When the reaction H2O* → OH* + H* on Ru(0001) precovered with 2.9 TMM per nm² (1.02 nm² cell, tmm: trimethylenemethane) is calculated with rev-vdW-DF2 (remark: this method missed its lab check on clean surfaces' barriers; it binds differently on the clean surface), the transition-state energy relative to that on the clean surface, both referenced to the gas phase is 0.19 eV.